[r²SCAN] V6CrIr (space group I4/mmm, tetragonal): maximum on-site magnetic moment = 0.89 Bohr magnetons, Js = 0.00 T, spin polarization ratio at the Fermi energy (absolute value) = 0.00 %, FM stabilisation energy against the most favourable competing order = -4 meV per magnetic atom